{"formula": "O2 Ti1", "case": "Na hopping between interstitial positions, rutile, +1 charge state", "xc": "CCSD(T) embedded in RPA+", "remark": "this method missed its lab check", "migration barrier (along [0 0 1]) [eV]": 0.05}
{"formula": "B1 N1", "case": "Sb hopping between interstitial positions, zinc-blende, +3 charge state", "xc": "RPA+ on HSE06's orbitals", "remark": "r2SCAN's barrier changed by -0.38 eV from the smaller supercell to the larger, so it may not be converged in the cell's size; r2SCAN's value in the smaller cell, where this and the later corrections are taken, differs from the larger cell's by 0.35 eV; this method missed its lab check", "migration barrier (in all three dimensions) [eV]": 6.33}
{"formula": "Al2 O3", "case": "Pd hopping between interstitial positions, corundum, +2 charge state, unpaired electrons: 2", "xc": "HSE", "remark": "If the spin changes on the way, to 0 unpaired electrons, the barrier in r2SCAN could be as low as 2.42 eV; If the spin changes on the way, to 0 unpaired electrons, the barrier in HSE06 could be as low as 2.41 eV; this method missed its lab check", "migration barrier (in all three dimensions) [eV]": 2.99}
{"formula": "In1 P1", "sg": "F-43m, No. 216", "case": "Au hopping between interstitial positions, zinc-blende, +1 charge state", "xc": "HSE", "migration barrier (in all three dimensions) [eV]": 0.65}
{"formula": "S1 Zn1", "case": "Cl hopping between interstitial positions, zinc-blende, +1 charge state", "xc": "r²SCAN", "remark": "this method missed its lab check", "migration barrier (in all three dimensions) [eV]": 0.72}
{"formula": "O2 Zr1", "case": "Ga hopping between interstitial positions, monoclinic, +3 charge state", "xc": "r²SCAN", "remark": "this method missed its lab check", "migration barrier (within the (1 0 0) plane) [eV]": 2.31}
{"formula": "Si", "sg": "Fd-3m, No. 227", "case": "diffusion of the N_Si-V_Si complex, diamond-cubic, neutral, unpaired electrons: 1", "xc": "r²SCAN", "remark": "The program warned of excitonic_instability at the lowest form or on the highest hop, so an electronic state may not be the lowest", "migration barrier (in all three dimensions) [eV]": 3.08, "top of the highest hop in which the guest moves [eV]": 3.08}
{"formula": "MgO", "case": "He migration by the interstitial mechanism, rock-salt, charge 0", "xc": "HSE", "remark": "this method missed its lab check", "migration barrier (in all three dimensions) [eV]": 0.75}
{"formula": "ordered Si0.5Ge0.5", "case": "Co hopping between interstitial positions, ordered zinc-blende, +1 charge state, unpaired electrons: 2", "xc": "RPA+ on r2SCAN's orbitals", "migration barrier (in all three dimensions) [eV]": 0.65}
{"formula": "As1 Ga1", "sg": "F-43m, No. 216", "case": "W hopping between interstitial positions, zinc-blende, neutral", "xc": "r²SCAN", "remark": "At the highest saddle the closed shell isn't the lowest electronic state; If the spin changes on the way, to 2 unpaired electrons, the barrier in r2SCAN in the smaller cell could be as low as 1.54 eV", "migration barrier (in all three dimensions) [eV]": 1.86}
{"formula": "O3 Y2", "case": "V_Y migration, bixbyite, -3 charge state", "xc": "r²SCAN", "remark": "not checked against measurements", "migration barrier (one hop, over the shortest distance, 3.52 Å) [eV]": 3.00}
{"formula": "Al1 N1", "sg": "P6_3mc, No. 186", "case": "B hopping between interstitial positions, wurtzite, +3 charge state", "xc": "HSE", "migration barrier (within the (0 0 1) plane) [eV]": 1.13}
{"formula": "Be1 O1", "sg": "P6_3mc, No. 186", "case": "Ge hopping between interstitial positions, wurtzite, neutral", "xc": "HSE", "migration barrier (within the (0 0 1) plane) [eV]": 0.87}
{"formula": "Ga1 N1", "sg": "P6_3mc, No. 186", "case": "diffusion of the Zr_Ga-V_Ga complex, wurtzite, -2 charge state", "xc": "r²SCAN", "migration barrier (in all three dimensions) [eV]": 2.61, "top of the highest hop in which the guest moves [eV]": 0.62}
{"formula": "Mg2Ni3Si Laves phase", "case": "V_Ni migration, path: the easiest", "xc": "r2SCAN on a learned potential's paths", "migration barrier [eV]": 1.44}
{"formula": "CdCl2-type NiCl2", "case": "Ni hopping between interstitial positions, ion charge: 2, path: the easiest", "xc": "HSE06 on a learned potential's paths", "migration barrier [eV]": 1.16}
{"formula": "Cd1 Te1", "case": "S hopping between interstitial positions, zinc-blende, neutral", "xc": "RPA+ on r2SCAN's orbitals", "remark": "The final single points moved r2SCAN's barrier by +0.14 eV, so it depends on the k-points, or on which electronic state a run finds; this method missed its lab check", "migration barrier (in all three dimensions) [eV]": 0.44}
{"formula": "O1 Zn1", "case": "diffusion of the S_O-V_O complex, wurtzite, +2 charge state", "xc": "r²SCAN", "remark": "this method missed its lab check", "migration barrier (within the (0 0 1) plane) [eV]": 1.52}
{"formula": "Cl1 Na1", "case": "V_Na migration, rock-salt, -1 charge state", "xc": "HSE", "migration barrier (one hop, over the shortest distance, 3.97 Å) [eV]": 0.63}
{"formula": "Se1 Zn1", "sg": "F-43m, No. 216", "case": "In hopping between interstitial positions, zinc-blende, +3 charge state", "xc": "r²SCAN", "migration barrier (in all three dimensions) [eV]": 1.70}
{"formula": "O2 Sn1", "case": "H hopping between interstitial positions, rutile, +1 charge state", "xc": "CCSD(T) embedded in RPA+", "remark": "this method missed its lab check", "migration barrier (along [0 0 1]) [eV]": 0.84}
{"formula": "As1 B1", "sg": "F-43m, No. 216", "case": "W hopping between interstitial positions, zinc-blende, neutral", "xc": "r²SCAN", "remark": "In r2SCAN the search met a form with two or more host atoms on other elements' sites, 2.8 eV under the path's top", "migration barrier (in all three dimensions) [eV]": 3.42}
{"formula": "In2 O3", "case": "Au hopping between interstitial positions, bixbyite, +1 charge state", "xc": "HSE", "remark": "this method missed its lab check", "migration barrier (in all three dimensions) [eV]": 0.93}
{"formula": "Li1 O3 Ta1", "sg": "R3c, No. 161", "case": "diffusion of the F_O-V_O complex, rhombohedral, +3 charge state", "xc": "HSE", "remark": "The guest and the vacancy have formal charges of one sign, so they may repel, and be kept together only by the definition", "migration barrier (in all three dimensions) [eV]": 1.02, "top of the highest hop in which the guest moves [eV]": 0.67}